Simulation summary

tetragonal K₂SnBr₆ / PBE0@PBE / computed minimum direct energy gap: 3.327 eV
TaTiO₄ (Cmmm, #65), biaxial ε_∥ = +0.75%, (100) plane / DFT-PBE / net spin moment: 0.12 Bohr magnetons per atom